* FeHf₃Sc₂ in P6₃/mmc, no. 194: SevenNet-l3i5 (machine-learned potential) enthalpy of formation 0.02 eV atom⁻¹
* In₃ScTa₂ in Cmmm, no. 65: MS2 (remark: doubtful: it includes the strain energy of another functional's geometry) enthalpy of formation -0.04 eV atom⁻¹
* GeSeSnTe₃ in Cmc2₁, no. 36: rev-vdW-DF2 enthalpy of formation -0.11 eV atom⁻¹
* Ga₂S₂SeTeZn in P1, no. 1: DFT (PBEsol) enthalpy of formation -0.60 eV atom⁻¹
* Cs2Se5 in C2/m: PET-OMAD-S (machine-learned potential) enthalpy of formation -0.63 eV atom⁻¹
* Bi₂CdCsMgNa in Pmm2, no. 25: rev-vdW-DF2 (remark: doubtful: it includes the strain energy of another functional's geometry) enthalpy of formation -0.37 eV atom⁻¹
* Ag₂F₈Mg in I422, no. 97: TM enthalpy of formation -1.74 eV atom⁻¹
* RbAg2AuS2 in C2/m, C2/m order with 33% unlike pairs: HSE06 hybrid DFT enthalpy of formation -0.52 eV atom⁻¹